Simulation summary

When an O atom (bonded to 2 In and 1 Ga; 3.06 Å from the defect) at interstitial H (charge +1; as a hydroxyl; nearest metals In at 2.6 Å, In at 2.6 Å, In at 2.9 Å, Ga at 3.1 Å and In at 3.1 Å) in reduced-density amorphous InGaZnO4 (ρ = 5.24 g cm⁻³) is calculated with DFT-r2SCAN (remark: not checked against measurements; a learned potential made the glass; without the cell's charged background, about 0.2 eV higher per unit of positive charge; with the core hole its sign may differ), the initial-state O 1s binding-energy shift (relative to its element's mean in the defect-free film) is 0.23 eV and the initial-state O 1s binding-energy shift (relative to the same atom without the defect) is 0.16 eV.